triclinic C11H11NO5Zn in P-1 | r²SCAN+rVV10 | C 2p PDOS per atom integrated over occupied states 2.7 | occupied C 2p band center relative to the valence band maximum -4.86 eV | O 2p PDOS per atom integrated over occupied states 4.8 | occupied O 2p band center relative to the valence band maximum -3.40 eV